DFT results

Task: estimate the rev-vdW-DF2 result for the saddle-point configuration for an inward P hop at the (Al,Sc)-terminated Al₃Sc(111) surface (P at 1.1 at./nm², between its strongest binding sites on the surface and within 2.15 Å below it) (remark: the saddle leads to a state with a displaced host atom).
Answer: height of P above the clean surface's top atoms -1.43 Å, distance from P to the nearest Al 2.32 Å, distance from P to the nearest Sc 2.66 Å and Bader charge of P -2.36 e